Computed values

## Rb2InGaAs2O in Cm
HSE06 results
computed minimum direct band gap: 1.643 eV